H_i point defect near the interface of a-La₂O₃ on a-HfO₂, 0.1 Å into the amorphous La2O3 from interface 1, bonded to 1 O at charge +1, bonded to 1 Hf + 2 La at charge -1 by HISS (remark: one site in one model; the H stays a proton, with its electrons on the stack's own atoms; the same calculation in HSE06 missed its lab check) => effective Hubbard correlation energy U of the defect at charge 0 -2.38 eV